Calculated properties

compound & space group & functional & density [g/cm³] & energy above competing phases [meV/atom] & cohesive energy [eV/atom] \\
\hline
EuBi2O4I & P4/mmm, No. 123 & r2SCAN & 8.37 & -76 & 4.30 \\